PBEsol molecular dynamics run on Cl-covered monoclinic HfO2(-111) with 2.3 terminal (on-top) and 6.9 bridging Cl per nm², one impact of a neutral 15 eV Ar atom, incident along the normal, aimed at a point 0.1 Å from the highest Hf atom, on a line that passes 0.10 Å from Hf at the top and 1.27 Å from O 1.5 Å below the top, slab at 0 K (remark: not checked against measurements; one trajectory, not a mean) finished: largest depth attained by Ar along the inward normal from the uppermost host atom (negative above it) = -1.69 Å, E_recoil,max (slab atoms) = 3.57 eV
r²SCAN molecular dynamics run on clean W(110) dosed with 14.2 F atoms per nm², one impact of a neutral 15 eV Ar atom, θ = 0°, impact point 0.1 Å from the topmost atom, F, trajectory 0.08 Å from F sitting 1.6 Å above the top and 1.37 Å from top-level W, T = 0 K (remark: one trajectory, not a mean) finished: largest depth attained by Ar along the inward normal from the uppermost host atom (negative above it) = -2.60 Å, minimum projectile–F separation during the impact = 1.67 Å, minimum projectile–W separation during the impact = 3.02 Å, energy of the most energetic W recoil in the target = 3.60 eV, energy of the most energetic F recoil in the target = 4.63 eV
RPBE molecular dynamics run on bare TiN(100), one impact of a neutral 35 eV Ar atom, incident along the normal, aimed at a point 0.1 Å from the middle of the widest gap between the top atoms, on a line that passes 1.40 Å from N at the top and 1.58 Å from N at the top, slab at 0 K (remark: not checked against measurements; one trajectory, not a mean) finished: largest depth attained by Ar along the inward normal from the uppermost host atom (negative above it) = 0.23 Å, E_recoil,max (slab atoms) = 5.86 eV
r²SCAN molecular dynamics run on clean Si(100)-p(2×2) (buckled dimers) + 13.5 F/nm², one impact of a neutral 75 eV Ar atom, normal incidence, aimed at a point 0.1 Å from the middle of the widest gap between the top atoms, trajectory passing 1.44 Å from F 0.5 Å below the top and 0.89 Å from Si 3.5 Å below the top, slab at 0 K (remark: the slab is thin for this impact; one trajectory, not a mean) finished: largest depth attained by Ar along the inward normal from the uppermost host atom (negative above it) = 4.75 Å
r²SCAN molecular dynamics run on clean Si0.5Ge0.5(100) with the p(2×2) buckled-dimer reconstruction, one impact of a neutral 35 eV Ar atom, normal incidence, impact line 0.80 Å from a top Ge atom and 1.81 Å from another Ge atom 1.5 Å below the top, slab at 0 K (remark: one trajectory, not a mean) finished: largest depth attained by Ar along the inward normal from the uppermost host atom (negative above it) = 0.23 Å, minimum projectile–Ge separation during the impact = 1.49 Å, minimum projectile–Si separation during the impact = 1.70 Å, energy of the most energetic Si recoil in the target = 6.81 eV, energy of the most energetic Ge recoil in the target = 16.76 eV